Calculated properties

[r2SCAN+D3(BJ)] Ta4C2Se2TeS [Cm]: ρ = 10.04 g cm⁻³, mean nearest-neighbour distance = 2.386 angstrom, lattice parameter a = 19.32 angstrom, unit-cell edge length b = 3.320 angstrom, c-axis lattice parameter = 5.755 angstrom, ∠(a, c) of the conventional cell = 107.2 °
[r²SCAN] NaCl-type strontium oxide, -1.2% (110) biaxial strain: ρ = 5.064 g cm⁻³, mean nearest-neighbour distance = 2.554 angstrom, minimum distance from O to its nearest neighbors = 2.554 angstrom, largest O–ligand distance in the first coordination shell = 2.580 angstrom, perpendicular strain ε_⊥ along the (110) normal = 0.786 %; vs measured: unstrained SrO (rock salt, Fm-3m): density = 5.009 g/cm³ (polycrystal)
[r²SCAN] BaSrCu2Cr2As4 [C222]: ρ = 5.880 g cm⁻³, mean nearest-neighbour distance = 2.657 angstrom, lattice parameter a = 5.789 angstrom, unit-cell edge length b = 12.73 angstrom, c-axis lattice parameter = 5.791 angstrom, mean interatomic distance between barium and its 20 nearest neighbouring atoms = 3.697 angstrom
[r²SCAN] W4Ru [I4/m]: ρ = 17.89 g cm⁻³, mean nearest-neighbour distance = 2.694 angstrom, lattice parameter a = 7.040 angstrom, c-axis lattice parameter = 3.132 angstrom, ⟨d⟩ from the Ru site to its 14 NNs = 2.907 angstrom